We ran r2SCAN on Heusler MnCo2Sn ((001) plane strained biaxially by +1.5%) and found that its density is 9.055 g/cm³, its mean distance to the nearest neighbour is 2.590 Å, its shortest distance from Mn to its first shell of neighbours is 2.590 Å, its longest distance from Mn to its first shell of neighbours is 2.590 Å and its strain normal to the (001) plane is -1.536 %.

When MgBi2 [I4122] is calculated with r2SCAN, the density is 7.288 g/cm³, the mean distance to the nearest neighbour is 2.946 Å, the lattice constant a is 8.867 Å, the lattice constant c is 5.127 Å and the mean distance from the Bi site to its 4 nearest neighbours is 2.993 Å.

When Ru2Si [P-62m] is calculated with r2SCAN, the density is 9.525 g/cm³, the mean distance to the nearest neighbour is 2.359 Å, the lattice constant a is 6.047 Å, the lattice constant c is 3.802 Å and the mean distance from the Ru site to its first shell of neighbours is 2.695 Å. Measurements on Ru2Si (Pnma) find a density of 9.749 g/cm³ (X-ray).

We ran r2SCAN on Ba2Zn4Al2SiGe [Amm2] and found that its density is 5.279 g/cm³, its mean distance to the nearest neighbour is 2.762 Å, its lattice constant a is 6.349 Å, its lattice constant b is 6.344 Å, its lattice constant c is 10.79 Å and its mean distance from Ge to its 5 nearest neighbours is 2.689 Å.